clean Co(0001), ordered monolayer of the carboxylic acid C13H10O2 (R-COOH → RCOO* + ½ H2, R = biphenyl-4-yl), packing density 4.76 molecules/nm², 2 per supercell
functional: BEEF-vdW on rev-vdW-DF2 geometries
remark: not checked against measurements; uncertain by about 0.2 μB
change in the ferromagnetic slab's spin moment on coating: -0.1 μB per molecule

clean Ni(111), ordered monolayer of the carboxylic acid C7HF5O2 (R-COOH → RCOO* + ½ H2, R = pentafluorophenyl), packing density 2.75 molecules/nm², 1 per supercell
functional: rev-vdW-DF2
remark: not checked against measurements; uncertain by about 0.2 μB
change in the ferromagnetic slab's spin moment on coating: 0.0 μB per molecule